Calculated properties

formula, symmetry, theory, theoretical Eg (direct) [eV], calculated density [g/cm³]
Lu2AgNbO6, R3, HSE06, 4.54, 8.12